Computed values

With r²SCAN, we obtain for a (100) slab of WGe2 (Pnma, no. 62) (Ge termination above Ge and 2 W) a work function Φ of 4.96 eV.

Calculations on a (100) slab of BaYCoMnO5 (Pm, no. 6) (CoMnO3 termination above BaYO2) with r²SCAN yield a work function Φ of 4.86 eV.

Calculations on a (0001) slab of GdZnGa (P63/mmc, no. 194) (ZnGa termination above Gd) with r²SCAN yield a work function Φ of 4.37 eV.

Calculations on a (10-10) slab of Ba3In2Al3 (P63/mmc, no. 194) (2 Ba termination above 2 Al) with r²SCAN yield a work function Φ of 2.30 eV.

Calculations on a (010) slab of TiTaO4 (Cmmm, no. 65) (O termination above TiTaO2) with r²SCAN yield a work function Φ of 4.16 eV.

With r²SCAN, we obtain for the (001) surface of Sc2Rh5P2 (P4/mmm) (ending in half a plane of Sc over P) a work function Φ of 3.03 eV.

Calculations on the (0001) surface of ZnMoN2 (P63mc) (ending in N over Mo) with r²SCAN yield a work function Φ of 6.80 eV.

With r²SCAN, we obtain for the (110) surface of La4Os6O19 (I23) (ending in Os over O) a work function Φ of 4.58 eV.

With r²SCAN, we obtain for the (001) surface of ScTi2Cu4 (I4/mmm) (ending in Cu over Cu and Ti) a work function Φ of 3.67 eV.

Calculations on a (111) slab of Mn2Co21B6 (Fm-3m, no. 225) (Co termination above 7 Co) with r²SCAN yield a work function Φ of 4.80 eV.

Calculations on a (001) slab of Ca2Ir2Ge (C2/c, no. 15) (a half-occupied layer of Ge termination above Ca) with r²SCAN yield a work function Φ of 3.02 eV.

With r²SCAN, we obtain for the (010) surface of Y3Mg2RhIr2In (Amm2) (ending in half a plane of Mg over YRhIn) a work function Φ of 3.45 eV.

With r²SCAN, we obtain for the (100) surface of Ca6In2O (Fm-3m) (ending in Ca over 2 In) a work function Φ of 2.85 eV.

With r²SCAN, we obtain for a (111) slab of Ni2Zn3Ge (Fd-3m, no. 227) (Ni termination above 3 Ge) a work function Φ of 4.36 eV.

With r²SCAN, we obtain for a (101) slab of ordered Ga0.5Al0.5N (I-42d, no. 122) (a half-occupied layer of N termination above Ga) a work function Φ of 5.80 eV.

With r²SCAN, we obtain for a (10-11) slab of BaCa2Mg9 (R-3m, no. 166) (Mg termination above 2 Mg, Mg and 2 Mg) a work function Φ of 3.61 eV.